Relaxed structures from a DFT study of these cases:
- WF6 adsorbed on a full inhibitor layer of butanethiol (bound by BuSH → C4H9S* + ½ H2; 6.1 per nm²) on bare W(110)
- the reaction [C4H9S]* + WF6 → F* + [C4H9S]WF5* at a full inhibitor layer of butanethiol (bound by BuSH → C4H9S* + ½ H2; 6.1 per nm²) on bare W(110)
- the reaction WF6 → WF5* + F* at a full inhibitor layer of butanethiol (bound by BuSH → C4H9S* + ½ H2; 6.1 per nm²) on bare W(110)
- WF6 adsorbed on a full inhibitor layer of butanethiol (bound by BuSH → C4H9S* + ½ H2; 6.1 per nm²), less one molecule per cell, on bare W(110)
- the reaction [C4H9S]* + WF6 → F* + [C4H9S]WF5* at a full inhibitor layer of butanethiol (bound by BuSH → C4H9S* + ½ H2; 6.1 per nm²), less one molecule per cell, on bare W(110)
- the reaction WF6 → WF5* + F* at a full inhibitor layer of butanethiol (bound by BuSH → C4H9S* + ½ H2; 6.1 per nm²), less one molecule per cell, on bare W(110)

They can include metastable forms and reference structures, such as a clean host or a free molecule. Learned potentials proposed many of the starting structures, and made any amorphous part.

A slab (C36F6H81S9W85), relaxed in r2SCAN+rVV10 with the first 42 atoms held:
217
Lattice="12.9382 0 0 -5.9863 11.47 0 0 0 32.5" pbc="T T F"
W 3.862 0.273 6
W 11.586 0.819 6
W 6.373 1.365 6
W 1.159 1.912 6
W 8.883 2.458 6
W 3.669 3.004 6
W -1.545 3.55 6
W 6.179 4.096 6
W 0.965 4.643 6
W 8.69 5.189 6
W 3.476 5.735 6
W -1.738 6.281 6
W 5.986 6.827 6
W 0.772 7.374 6
W 8.497 7.92 6
W 3.283 8.466 6
W -1.931 9.012 6
W 5.793 9.558 6
W 0.579 10.104 6
W -4.635 10.651 6
W 3.09 11.197 6
W 0 0 8.235
W 7.724 0.546 8.235
W 2.51 1.092 8.235
W 10.235 1.639 8.235
W 5.021 2.185 8.235
W -0.193 2.731 8.235
W 7.531 3.277 8.235
W 2.317 3.823 8.235
W 10.042 4.37 8.235
W 4.828 4.916 8.235
W -0.386 5.462 8.235
W 7.338 6.008 8.235
W 2.124 6.554 8.235
W -3.09 7.101 8.235
W 4.635 7.647 8.235
W -0.579 8.193 8.235
W 7.145 8.739 8.235
W 1.931 9.285 8.235
W -3.283 9.832 8.235
W 4.441 10.378 8.235
W -0.772 10.924 8.235
W 3.857 0.275 10.447
W 8.878 2.467 10.448
W 3.683 2.996 10.443
W -4.624 10.652 10.446
W 11.588 0.82 10.484
W 6.383 1.352 10.451
W 1.163 1.914 10.498
W -1.543 3.557 10.502
W 6.17 4.102 10.456
W 0.97 4.638 10.492
W 8.691 5.186 10.457
W 3.47 5.738 10.507
W -1.75 6.288 10.453
W 5.988 6.83 10.477
W 0.752 7.36 10.484
W 8.489 7.92 10.454
W 3.275 8.448 10.471
W -1.925 9.011 10.452
W 5.791 9.562 10.497
W 0.578 10.097 10.464
W 3.104 11.205 10.491
W 7.713 0.548 12.617
W 2.519 1.097 12.623
W 5.022 2.164 12.634
W -0.201 2.711 12.621
W 7.522 3.266 12.626
W 10.037 4.368 12.628
W 4.853 4.897 12.623
W -3.099 7.097 12.624
W -0.593 8.204 12.636
W 7.161 8.744 12.611
W -3.277 9.821 12.63
W 4.392 10.29 12.634
W -0.79 10.925 12.64
W 2.356 3.778 12.749
W 7.339 5.994 12.657
W 2.115 6.605 12.676
W 1.889 9.288 12.663
W 10.196 1.64 12.766
W -0.433 5.48 12.781
W 4.638 7.611 12.806
W -5.957 11.434 12.761
S 11.249 0.243 14.43
S 9.048 3.063 14.512
S 4.23 3.431 14.539
S 0.677 4.123 14.451
S -1.562 6.887 14.517
S 6.573 7.362 14.524
S 0.79 10.622 14.475
S -4.145 11.1 14.512
S 3.321 6.812 14.755
H 6.917 1.21 15.73
H 2.472 8.91 15.672
H 3.662 0.58 15.762
H 6.184 4.066 15.77
H 9.029 5.092 15.8
H 8.43 8.137 15.841
H -1.419 8.893 15.836
C 7.266 0.197 15.951
H 8.36 0.194 15.961
C 2.595 0.502 15.99
H 2.172 1.511 15.998
C 5.122 4.135 16.024
C 9.499 4.122 15.991
H 10.584 4.252 15.958
C -1.032 7.884 16.012
H 0.061 7.922 15.978
C 3.211 8.177 16.001
C 7.35 8.153 16.022
H 4.193 8.66 15.974
H 7.017 9.193 16.017
C 11.659 0.847 16.138
H -0.194 0.957 16.12
H 4.834 5.187 16.067
H 11.209 1.84 16.178
C 1.064 4.664 16.197
H 2.155 4.686 16.23
H 0.7 5.691 16.234
H 5.149 2.366 17.247
H 0.828 2.78 17.212
H 7.934 3.342 17.235
H -0.618 3.773 17.207
H 7.296 6.38 17.234
H -2.659 7.223 17.246
H -3.204 10.216 17.211
H 5.651 10.439 17.188
H -0.408 11.15 17.176
C 0.687 11.103 17.227
H 4.123 11.296 17.228
C 4.754 3.388 17.29
C 9.021 3.475 17.277
C 0.474 3.813 17.298
C -1.564 7.267 17.29
H 5.846 7.356 17.331
C 6.94 7.417 17.282
H 0.94 10.04 17.311
C -3.675 11.205 17.266
C 5.208 11.437 17.274
H 9.44 2.466 17.365
H 3.664 3.286 17.36
H -1.225 6.227 17.368
C 2.916 7.612 17.381
H -4.752 11.018 17.353
H 3.471 6.676 17.526
H 1.856 7.342 17.461
H 2.777 9.535 18.346
H 3.874 0.652 18.433
H 6.879 1.428 18.397
H 6.341 4.288 18.437
H 8.938 5.284 18.443
H 4.36 8.802 18.418
C 7.168 0.374 18.467
H 8.265 0.372 18.47
C 2.796 0.475 18.51
H 2.337 1.471 18.537
C 5.266 4.1 18.54
C 9.398 4.291 18.51
H 10.48 4.468 18.505
C -1.123 8.039 18.531
H -0.029 8.096 18.548
C 7.465 8.093 18.546
H 8.559 8.145 18.503
C 3.29 8.58 18.498
H -1.472 9.075 18.454
C 11.588 0.608 18.605
H -0.262 0.733 18.628
H 11.177 1.623 18.64
H 4.799 5.091 18.603
H 7.122 9.135 18.559
C 0.861 4.378 18.667
H 0.544 5.427 18.723
H 1.952 4.398 18.759
H 5.468 2.343 19.801
C 4.991 3.325 19.82
H -0.827 3.548 19.756
C 0.262 3.598 19.829
C 8.995 3.616 19.814
H 7.364 6.353 19.846
C -1.621 7.413 19.827
C 7.018 7.39 19.82
H -3.04 10.211 19.811
C -3.504 11.202 19.802
H -0.428 11.238 19.794
C 0.665 11.24 19.765
C 5.148 11.302 19.834
H 0.638 2.572 19.852
H 9.471 2.636 19.913
H 7.915 3.461 19.865
H -1.244 6.393 19.942
H -2.713 7.363 19.852
H 5.929 7.368 19.9
C 2.984 8.026 19.878
H 0.998 10.205 19.876
H 5.581 10.299 19.859
H -4.581 11.058 19.923
H 4.061 11.19 19.855
H 3.92 3.172 19.964
H 3.512 7.085 20.042
H 1.918 7.817 20.002
H 7.004 0.328 20.634
H 2.845 0.28 20.673
H 11.435 0.345 20.749
H 5.362 3.86 20.695
H 9.286 4.215 20.679
H 7.403 7.889 20.711
H -1.293 7.985 20.696
H 3.28 8.714 20.672
H 0.516 4.062 20.781
F 2.688 5.062 21.132
F 4.808 6.123 22.223
F 2.415 7.077 22.798
W 3.222 5.402 22.901
F 4.021 3.722 22.962
F 1.62 4.663 23.488
F 3.766 5.75 24.636

A slab (C36F6H81S9W85), relaxed in r2SCAN+rVV10 with the first 42 atoms held:
217
Lattice="12.9382 0 0 -5.9863 11.47 0 0 0 32.5" pbc="T T F"
W 3.862 0.273 6
W 11.586 0.819 6
W 6.373 1.365 6
W 1.159 1.912 6
W 8.883 2.458 6
W 3.669 3.004 6
W -1.545 3.55 6
W 6.179 4.096 6
W 0.965 4.643 6
W 8.69 5.189 6
W 3.476 5.735 6
W -1.738 6.281 6
W 5.986 6.827 6
W 0.772 7.374 6
W 8.497 7.92 6
W 3.283 8.466 6
W -1.931 9.012 6
W 5.793 9.558 6
W 0.579 10.104 6
W -4.635 10.651 6
W 3.09 11.197 6
W 0 0 8.235
W 7.724 0.546 8.235
W 2.51 1.092 8.235
W 10.235 1.639 8.235
W 5.021 2.185 8.235
W -0.193 2.731 8.235
W 7.531 3.277 8.235
W 2.317 3.823 8.235
W 10.042 4.37 8.235
W 4.828 4.916 8.235
W -0.386 5.462 8.235
W 7.338 6.008 8.235
W 2.124 6.554 8.235
W -3.09 7.101 8.235
W 4.635 7.647 8.235
W -0.579 8.193 8.235
W 7.145 8.739 8.235
W 1.931 9.285 8.235
W -3.283 9.832 8.235
W 4.441 10.378 8.235
W -0.772 10.924 8.235
W 3.858 0.274 10.448
W 8.877 2.465 10.447
W 3.683 2.996 10.447
W -1.752 6.288 10.447
W -1.923 9.009 10.448
W -4.623 10.651 10.441
W 11.59 0.819 10.483
W 6.383 1.352 10.453
W 1.165 1.914 10.498
W -1.545 3.555 10.501
W 6.169 4.101 10.458
W 0.972 4.636 10.494
W 8.69 5.186 10.455
W 3.471 5.738 10.509
W 5.987 6.83 10.478
W 0.753 7.362 10.483
W 8.487 7.92 10.451
W 3.276 8.449 10.471
W 5.79 9.561 10.498
W 0.578 10.098 10.465
W 3.104 11.204 10.493
W 7.713 0.548 12.619
W 2.52 1.097 12.627
W 5.022 2.163 12.641
W -0.209 2.713 12.626
W 7.521 3.267 12.624
W 10.032 4.371 12.625
W 4.851 4.894 12.629
W -3.102 7.1 12.619
W -0.593 8.201 12.637
W 7.16 8.746 12.608
W -3.276 9.817 12.62
W 4.396 10.294 12.637
W -0.787 10.925 12.64
W 7.338 5.994 12.655
W 2.115 6.604 12.676
W 1.891 9.287 12.665
W 10.193 1.642 12.773
W 2.365 3.775 12.758
W -0.443 5.487 12.76
W 4.637 7.608 12.812
W -5.955 11.436 12.755
S 11.267 0.262 14.437
S 0.65 4.131 14.419
S 9.058 3.049 14.506
S -1.577 6.879 14.517
S 6.556 7.363 14.513
S 0.801 10.615 14.474
S -4.129 11.067 14.502
S 4.263 3.427 14.568
S 3.309 6.818 14.769
H 6.239 4.214 15.69
H 2.455 8.914 15.698
H 3.721 0.435 15.752
H 7.004 1.187 15.753
H 9.179 5.045 15.844
H 8.359 8.278 15.813
H -1.286 8.924 15.766
H 8.409 0.114 15.961
C 7.317 0.159 15.961
C 2.655 0.386 15.992
H 2.263 1.402 16.029
C 9.586 4.042 16.002
H 10.677 4.099 15.955
C 5.197 4.157 16.02
C -1.045 7.885 16.008
C 3.214 8.194 16.011
C 7.287 8.191 16.011
H 4.188 8.69 15.96
H 6.856 9.196 16.026
H -0.113 0.914 16.107
C 11.736 0.881 16.134
H 4.801 5.17 16.117
H 1.381 5.569 16.125
H 0.043 7.779 16.056
H 11.355 1.904 16.155
C 0.721 4.699 16.177
H -0.293 5.033 16.397
H 2.089 3.153 16.663
C 1.242 3.654 17.137
H 5.554 2.404 17.222
H 7.459 6.424 17.22
H -2.819 7.544 17.171
H -3.154 10.095 17.208
H 5.596 10.495 17.205
C 0.725 11.073 17.234
H -0.368 11.159 17.188
C 11.22 0.055 17.288
H 9.428 2.355 17.329
H 0.474 2.895 17.325
C 5.005 3.35 17.29
H 7.998 3.36 17.272
C 9.092 3.397 17.282
H 5.892 7.202 17.31
C -1.735 7.407 17.271
C 6.969 7.405 17.267
H 0.941 10 17.306
H -4.708 10.891 17.333
C -3.631 11.081 17.259
H 4.141 11.467 17.255
H 3.953 3.078 17.408
H -1.582 6.33 17.4
C 2.958 7.619 17.394
H 3.526 6.687 17.506
H 1.903 7.338 17.497
H 2.56 4.92 18.263
H 3.887 0.578 18.427
H 7.006 1.378 18.419
H 6.502 4.402 18.443
H -1.443 9.208 18.418
H 2.861 9.528 18.396
H 8.329 0.248 18.493
C 7.236 0.31 18.481
C 2.816 0.361 18.507
H 2.314 1.334 18.54
C 5.442 4.136 18.527
C 9.584 4.145 18.519
H 10.679 4.197 18.486
C 1.705 4.265 18.458
H 4.902 5.09 18.542
H 9.236 5.184 18.477
C -1.228 8.138 18.513
H -0.135 8.062 18.55
C 7.395 8.145 18.53
H 8.466 8.365 18.48
C 3.351 8.558 18.527
H 4.427 8.756 18.459
H -0.167 0.703 18.637
C 11.678 0.664 18.615
H 0.27 5.884 18.58
H 6.899 9.122 18.555
H 11.349 1.709 18.663
H 2.065 3.465 19.107
C 0.618 5.041 19.179
H -0.239 4.399 19.397
C 5.188 3.392 19.831
C 9.143 3.497 19.824
H 7.59 6.41 19.822
C 7.077 7.376 19.804
C -1.82 7.593 19.806
H -2.909 7.671 19.81
H -2.964 10.101 19.805
C -3.458 11.074 19.796
C 0.691 11.199 19.773
H -0.399 11.274 19.804
C 5.185 11.383 19.839
H 5.725 2.442 19.863
H 9.502 2.467 19.892
H 8.054 3.471 19.906
H -1.565 6.54 19.942
H 6.005 7.179 19.884
C 3.014 7.986 19.897
H 0.951 10.142 19.871
H 5.554 10.355 19.857
H -4.531 10.904 19.918
H 4.092 11.336 19.854
H 4.125 3.173 19.959
H 3.482 7.008 20.042
H 1.936 7.845 20.01
H 0.976 5.435 20.13
H 7.07 0.251 20.647
F 0.676 2.064 20.566
H 2.867 0.164 20.669
H 5.505 3.982 20.694
H 9.534 4.038 20.687
H 7.381 7.932 20.692
H -1.446 8.139 20.674
H 3.352 8.642 20.701
H 11.5 0.399 20.757
F 2.082 3.908 21.789
F -0.565 3.909 21.959
W 0.786 2.678 22.344
F 2.132 1.432 22.671
F -0.504 1.421 22.822
F 0.892 3.307 24.082

A slab (C36F6H81S9W85, net moment 0.5 μB), relaxed in r2SCAN+rVV10 with the first 42 atoms held:
217
Lattice="12.9382 0 0 -5.9863 11.47 0 0 0 32.5" pbc="T T F"
W 3.862 0.273 6
W 11.586 0.819 6
W 6.373 1.365 6
W 1.159 1.912 6
W 8.883 2.458 6
W 3.669 3.004 6
W -1.545 3.55 6
W 6.179 4.096 6
W 0.965 4.643 6
W 8.69 5.189 6
W 3.476 5.735 6
W -1.738 6.281 6
W 5.986 6.827 6
W 0.772 7.374 6
W 8.497 7.92 6
W 3.283 8.466 6
W -1.931 9.012 6
W 5.793 9.558 6
W 0.579 10.104 6
W -4.635 10.651 6
W 3.09 11.197 6
W 0 0 8.235
W 7.724 0.546 8.235
W 2.51 1.092 8.235
W 10.235 1.639 8.235
W 5.021 2.185 8.235
W -0.193 2.731 8.235
W 7.531 3.277 8.235
W 2.317 3.823 8.235
W 10.042 4.37 8.235
W 4.828 4.916 8.235
W -0.386 5.462 8.235
W 7.338 6.008 8.235
W 2.124 6.554 8.235
W -3.09 7.101 8.235
W 4.635 7.647 8.235
W -0.579 8.193 8.235
W 7.145 8.739 8.235
W 1.931 9.285 8.235
W -3.283 9.832 8.235
W 4.441 10.378 8.235
W -0.772 10.924 8.235
W 3.857 0.274 10.446
W 8.878 2.467 10.448
W 3.684 2.996 10.443
W -4.624 10.651 10.445
W 11.588 0.82 10.484
W 6.383 1.352 10.451
W 1.163 1.914 10.498
W -1.543 3.557 10.502
W 6.169 4.102 10.455
W 0.97 4.638 10.492
W 8.691 5.185 10.456
W 3.47 5.738 10.507
W -1.75 6.288 10.453
W 5.988 6.831 10.478
W 0.752 7.36 10.485
W 8.488 7.92 10.454
W 3.276 8.448 10.471
W -1.925 9.01 10.451
W 5.791 9.562 10.497
W 0.578 10.098 10.464
W 3.104 11.205 10.492
W 7.713 0.549 12.618
W 2.52 1.097 12.622
W 5.022 2.163 12.633
W -0.201 2.711 12.622
W 7.522 3.266 12.625
W 10.037 4.369 12.626
W 4.853 4.897 12.622
W -3.1 7.097 12.623
W -0.594 8.204 12.636
W 7.161 8.744 12.612
W -3.277 9.821 12.629
W 4.393 10.292 12.635
W -0.789 10.924 12.64
W 7.338 5.994 12.657
W 2.115 6.605 12.676
W 1.889 9.288 12.664
W 10.195 1.641 12.767
W 2.357 3.777 12.751
W -0.434 5.48 12.783
W 4.638 7.611 12.807
W -5.955 11.433 12.762
S 11.251 0.247 14.43
S 9.048 3.067 14.511
S 4.23 3.432 14.537
S 0.679 4.125 14.453
S -1.564 6.887 14.517
S 6.575 7.363 14.525
S 0.791 10.623 14.474
S -4.143 11.101 14.511
S 3.319 6.814 14.756
H 6.92 1.208 15.734
H 2.469 8.909 15.675
H 3.66 0.583 15.764
H 6.18 4.072 15.769
H 9.029 5.089 15.806
H 8.432 8.134 15.842
H -1.42 8.888 15.841
C 7.266 0.194 15.954
H 8.36 0.187 15.966
C 2.593 0.503 15.991
H 2.168 1.51 16
C 5.118 4.136 16.025
C 9.497 4.118 15.995
H 10.582 4.247 15.964
C -1.033 7.88 16.015
H 0.06 7.917 15.981
C 3.211 8.177 16.002
C 7.352 8.151 16.023
H 4.191 8.662 15.973
H 7.02 9.193 16.019
C 11.661 0.851 16.139
H -0.193 0.962 16.122
H 4.826 5.188 16.069
H 11.211 1.844 16.18
C 1.065 4.664 16.2
H 2.156 4.685 16.234
H 0.703 5.692 16.238
H 5.152 2.365 17.243
H 0.826 2.779 17.214
H 7.93 3.336 17.235
H -0.619 3.774 17.209
H 7.294 6.379 17.236
H -2.66 7.216 17.248
H -3.202 10.216 17.211
H 5.654 10.442 17.187
C 0.684 11.099 17.228
H -0.412 11.15 17.175
H 4.126 11.298 17.229
C 4.754 3.386 17.289
C 9.017 3.469 17.278
C 0.473 3.812 17.299
C -1.565 7.259 17.291
H 5.846 7.357 17.333
C 6.94 7.417 17.284
H 0.933 10.035 17.311
C -3.676 11.204 17.267
C 5.21 11.439 17.275
H 9.436 2.459 17.365
H 3.664 3.281 17.361
H -1.226 6.219 17.368
C 2.919 7.612 17.383
H -4.752 11.014 17.354
H 3.479 6.679 17.529
H 1.861 7.338 17.465
H 2.774 9.537 18.341
H 3.871 0.655 18.433
H 6.88 1.422 18.401
H 6.341 4.289 18.434
H 8.934 5.275 18.448
H 4.36 8.811 18.415
C 7.166 0.367 18.469
H 8.262 0.361 18.474
C 2.793 0.475 18.511
H 2.332 1.47 18.539
C 5.266 4.098 18.539
C 9.394 4.283 18.513
H 10.476 4.459 18.509
C -1.124 8.029 18.534
C 7.466 8.093 18.547
H 8.56 8.144 18.503
C 3.291 8.584 18.496
H -1.473 9.066 18.458
C 11.591 0.609 18.606
H -0.259 0.735 18.628
H 11.18 1.624 18.642
H 4.796 5.086 18.606
H -0.03 8.085 18.551
H 7.125 9.135 18.56
C 0.861 4.377 18.668
H 0.546 5.426 18.725
H 1.952 4.396 18.761
H 5.474 2.337 19.796
C 4.996 3.32 19.818
H -0.827 3.55 19.759
C 0.262 3.599 19.831
C 8.99 3.605 19.816
H 7.365 6.353 19.849
C -1.623 7.401 19.829
C 7.02 7.39 19.822
H -3.037 10.211 19.812
C -3.503 11.2 19.802
H -0.434 11.236 19.795
C 0.659 11.233 19.766
C 5.152 11.303 19.834
H 0.637 2.572 19.854
H 9.466 2.625 19.914
H 7.91 3.45 19.866
H -1.246 6.382 19.943
H -2.715 7.352 19.853
H 5.93 7.369 19.903
C 2.989 8.034 19.879
H 0.989 10.197 19.876
H 5.584 10.3 19.859
H -4.58 11.053 19.925
H 4.065 11.19 19.856
H 3.925 3.167 19.966
H 3.523 7.098 20.048
H 1.924 7.818 20.005
H 7 0.32 20.636
H 2.844 0.279 20.673
H 11.438 0.346 20.749
H 5.367 3.854 20.693
H 9.28 4.203 20.682
H 7.405 7.89 20.712
H -1.295 7.973 20.699
H 3.279 8.728 20.669
H 0.519 4.063 20.782
F 2.691 5.059 21.091
F 4.842 6.095 22.199
F 2.418 7.091 22.78
F 4.01 3.728 22.91
W 3.226 5.416 22.866
F 1.6 4.698 23.425
F 3.782 5.794 24.595

A slab (C36F6H81S9W85), relaxed in r2SCAN+rVV10 with the first 42 atoms held:
217
Lattice="12.9382 0 0 -5.9863 11.47 0 0 0 32.5" pbc="T T F"
W 3.862 0.273 6
W 11.586 0.819 6
W 6.373 1.365 6
W 1.159 1.912 6
W 8.883 2.458 6
W 3.669 3.004 6
W -1.545 3.55 6
W 6.179 4.096 6
W 0.965 4.643 6
W 8.69 5.189 6
W 3.476 5.735 6
W -1.738 6.281 6
W 5.986 6.827 6
W 0.772 7.374 6
W 8.497 7.92 6
W 3.283 8.466 6
W -1.931 9.012 6
W 5.793 9.558 6
W 0.579 10.104 6
W -4.635 10.651 6
W 3.09 11.197 6
W 0 0 8.235
W 7.724 0.546 8.235
W 2.51 1.092 8.235
W 10.235 1.639 8.235
W 5.021 2.185 8.235
W -0.193 2.731 8.235
W 7.531 3.277 8.235
W 2.317 3.823 8.235
W 10.042 4.37 8.235
W 4.828 4.916 8.235
W -0.386 5.462 8.235
W 7.338 6.008 8.235
W 2.124 6.554 8.235
W -3.09 7.101 8.235
W 4.635 7.647 8.235
W -0.579 8.193 8.235
W 7.145 8.739 8.235
W 1.931 9.285 8.235
W -3.283 9.832 8.235
W 4.441 10.378 8.235
W -0.772 10.924 8.235
W 3.859 0.27 10.443
W 6.378 1.348 10.441
W 8.866 2.449 10.439
W 3.682 2.988 10.441
W 6.171 4.098 10.443
W 8.687 5.182 10.431
W -1.761 6.282 10.432
W 8.477 7.916 10.439
W -1.926 9.009 10.44
W -4.63 10.638 10.44
W 11.586 0.817 10.528
W 1.154 1.921 10.521
W -1.539 3.55 10.52
W 0.96 4.639 10.488
W 3.465 5.72 10.491
W 5.974 6.829 10.472
W 0.78 7.361 10.504
W 3.281 8.474 10.513
W 5.79 9.583 10.504
W 0.59 10.105 10.47
W 3.11 11.193 10.513
W 7.718 0.519 12.645
W 2.539 1.072 12.62
W 5.033 2.157 12.614
W 7.514 3.266 12.599
W 10.005 4.393 12.611
W 4.866 4.894 12.631
W 7.351 5.987 12.628
W -3.129 7.095 12.623
W 4.694 7.595 12.631
W -0.64 8.24 12.584
W 7.156 8.729 12.644
W -3.294 9.817 12.595
W -0.774 10.918 12.648
W 10.123 1.64 12.713
W -0.144 2.83 12.732
W 2.439 3.739 12.73
W -0.542 5.538 12.727
W 2.107 6.521 12.668
W 1.901 9.264 12.716
W 6.988 11.374 12.719
W 4.415 10.338 12.836
S 11.861 1.295 14.331
F 2.048 7.882 14.318
S 1.033 4.782 14.371
S 9.024 3.104 14.503
S 4.208 3.405 14.536
S -1.626 7.008 14.534
S 6.48 7.245 14.495
S -4.153 11.069 14.499
S 0.699 10.921 14.593
F 4.076 9.933 14.958
H 6.216 1.593 15.599
H 8.49 7.898 15.622
H 9.091 5.195 15.698
H -1.807 9.102 15.682
H 3.599 0.555 15.817
H 6.085 4.186 15.807
H -0.152 8.472 15.81
H 2.125 1.534 15.918
C 9.532 4.22 15.921
H 10.621 4.315 15.863
H 4.771 5.377 15.863
H 2.596 5.633 15.942
H 1.126 6.598 15.901
C 7.445 7.962 15.938
C -1.207 8.214 15.907
C 2.519 0.515 15.979
C 6.792 0.736 15.956
H 7.845 1.011 16.006
C 5.01 4.317 15.968
C 1.507 5.58 15.981
H 7.146 9.007 16.009
H 10.461 0.869 16.149
C 11.547 0.894 16.087
H 5.929 11.346 16.19
F 4.115 7.568 16.288
F 1.778 8.888 16.663
H 0.291 1.862 17.026
H -1.169 2.834 16.996
W 3.637 9.227 16.999
C -0.797 1.814 17.124
H 7.54 6.186 17.148
H 7.967 3.598 17.249
C 9.063 3.634 17.236
H -0.08 4.829 17.23
C 1.014 4.896 17.235
C 7.15 7.209 17.22
F 3.167 11.027 17.235
H 5.214 0.087 17.263
C 6.307 0.162 17.273
H 9.394 2.592 17.315
H 4.769 2.673 17.328
C 4.531 3.741 17.285
H 3.441 3.81 17.343
H 1.387 3.869 17.3
H 6.071 7.12 17.344
H -2.595 7.346 17.293
C -1.532 7.607 17.257
F 5.492 9.653 17.313
H -3.43 10.266 17.26
H -4.945 11.134 17.289
C -3.859 11.275 17.259
H -0.987 6.667 17.382
H 0.694 10.614 17.374
H 1.144 6.753 18.303
H -1.685 9.507 18.262
H 7.86 1.06 18.439
H 6.235 4.429 18.409
C 9.572 4.417 18.441
H -2.271 4.458 18.405
H 4.879 5.531 18.421
H 9.238 5.457 18.373
C 1.497 5.724 18.425
H 2.588 5.794 18.385
H -4.13 7.979 18.38
C -1.173 8.55 18.404
H -0.103 8.773 18.352
C 2.577 0.564 18.504
H 3.661 0.71 18.473
C 6.773 0.962 18.488
C 11.76 1.289 18.511
H 2.145 1.572 18.486
H 6.374 1.981 18.457
C 5.142 4.469 18.479
C 7.719 7.911 18.452
H 7.349 8.939 18.46
H 12.118 0.258 18.609
H 10.669 1.222 18.57
S 3.343 8.566 19.128
C -0.642 2.147 19.643
H 0.448 2.17 19.639
H -0.993 3.175 19.556
C 7.323 7.216 19.748
H 5.43 9.655 19.701
C 6.392 0.285 19.799
H 9.456 2.771 19.846
H 8.025 3.794 19.831
C 9.116 3.805 19.759
C 4.687 3.9 19.816
C 1.069 5.192 19.782
H 7.728 6.204 19.805
H 6.236 7.137 19.821
C -1.513 7.98 19.775
H -3.331 10.331 19.844
C -3.794 11.319 19.793
H 5.308 0.171 19.897
H 4.952 2.845 19.913
H 3.603 3.98 19.922
H -0.018 5.145 19.867
H -2.58 7.764 19.871
H 0.848 10.756 19.851
H -4.876 11.177 19.856
H 1.449 4.185 19.958
H -0.971 7.051 19.955
H 3.7 11.355 20.227
C 4.541 9.378 20.27
H 11.977 1.772 20.616
H 9.503 4.361 20.616
H 1.441 5.839 20.58
H 7.679 7.768 20.622
H -1.241 8.68 20.569
H 2.508 0.414 20.673
H 6.747 0.854 20.662
H 5.142 4.438 20.65
H 4.819 8.615 21.001
C 3.913 10.574 20.965
H 2.946 10.284 21.391
H 5.795 11.356 21.66
H 10.036 1.687 22.009
C 4.807 11.124 22.072
C 10.198 0.888 22.737
H 4.97 10.342 22.822
H 9.23 0.656 23.188
H 10.849 1.277 23.522
